{"formula": "Lu2PbCl2", "sg": "R-3m", "xc": "HSE03", "calculated bandgap [eV]": 0.00}